| formula | system | method | remark | surface stress along the cell's 10.13 Å edge (positive if tensile) [N/m] | surface stress perpendicular to the cell's 10.13 Å edge (positive if tensile) [N/m] | magnitude of the shear surface stress along the cell's 10.13 Å edge [N/m] |
|---|---|---|---|---|---|---|
| free-standing Hf₀.₅Zr₀.₅O₂ slab (parent phase: tetragonal P42/nmc, orientation: (001), cation layers: 6) | indexing cell: 3.6 × 3.6 × 5.2 Å, cation order: alternating Hf/Zr planes, surface cell: 2×1, adsorbates: none | r2SCAN+rVV10 | not checked against measurements; it may have no barrier to the lower form; only metastable | 2.03 | 2.13 | 5.99 |